According to optB86b-vdW, monolayer H-MoTe2 on a polar monolayer of α-In2Se3 (2×2 on √3×√3 cells, rotated by 30°, the polar layer strained to fit, the polar layer's dipole towards H-MoTe2, which lies on its fourfold side) (remark: not checked against measurements) has a valence band offset (H-MoTe2's edge minus the polar layer's) of 0.173 eV, a valence band edge of H-MoTe2 relative to the vacuum below the polar layer of -6.288 eV, a conduction band offset (H-MoTe2's edge minus the polar layer's) of 0.384 eV and a conduction band edge of H-MoTe2 relative to the vacuum below the polar layer of -5.145 eV.

At the HISS level, a stack of SiO2 on Si(001) (model 3) (interface 1) (remark: one small model of the interface; the same calculation in HSE06 missed its lab check) shows a VBM difference, Si minus amorphous SiO2 of 3.93 eV and a conduction band offset, E_C(a-SiO2) − E_C(Si) of 3.21 eV.

At the HISS level, a stack of HfO2/SiO2 on Si0.75Ge0.25(001) strained to Si (interface 4, the lower (001) face of Si0.75Ge0.25 against SiO2) (remark: one small model of the interface; the alloy is an ordered stand-in; the same calculation in HSE06 missed its lab check) shows a hole barrier from Si0.75Ge0.25 into amorphous SiO2 (VBM of Si0.75Ge0.25 minus VBM of amorphous SiO2) of 4.61 eV and a conduction band offset (CBO) of amorphous SiO2 relative to Si0.75Ge0.25, positive if the amorphous SiO2 CBM is higher of 2.75 eV.

According to HISS, an all-amorphous HfO2/SiO2 layer stack (interface #1) (remark: one small model of the interface; the same calculation in HSE06 missed its lab check) has a VBO, E_VBM(a-HfO2) − E_VBM(a-SiO2) of 0.94 eV and a ΔE_C = E_C(a-SiO2) − E_C(a-HfO2) of 1.25 eV.

According to HISS, an all-amorphous La2O3/SiO2 layer stack (interface #1) (remark: one small model of the interface; the same calculation in HSE06 missed its lab check) has a VBO, E_VBM(a-La2O3) − E_VBM(a-SiO2) of 2.33 eV and a ΔE_C = E_C(a-SiO2) − E_C(a-La2O3) of 0.86 eV.

According to TASK, a stack of amorphous SiO2 on β-Ga2O3(001) (interface #2) (remark: one small model of the interface; the same calculation in HSE06 missed its lab check) has a valence band offset (VBM of β-Ga2O3 less that of amorphous SiO2) of -0.05 eV and a conduction band offset (CBM of amorphous SiO2 less that of β-Ga2O3) of 4.32 eV.

According to HSE06 on r2SCAN+rVV10 geometries, ML WS2 atop polar ML CuBiP2S6 ((2×2)/(1×1) supercell, lattice mismatch taken up by the polar layer, its dipole and Cu side facing WS2) (remark: not checked against measurements) has a ΔE_v (WS2 edge minus polar-layer edge) of 0.546 eV, an energy of the highest WS2 valence state with respect to the vacuum underneath the polar layer of -6.341 eV and a WS2 CBM referenced to the vacuum level on the polar-layer side of -4.073 eV.

According to hybrid DFT (HSE06), a stack of HfO2/SiO2 on Si(001) (model 2) (interface 1, the upper (001) face of Si against SiO2) (remark: one small model of the interface; this method missed its lab check) has a VBM difference, Si minus amorphous SiO2 of 3.96 eV and a conduction band offset, E_C(a-SiO2) − E_C(Si) of 2.39 eV.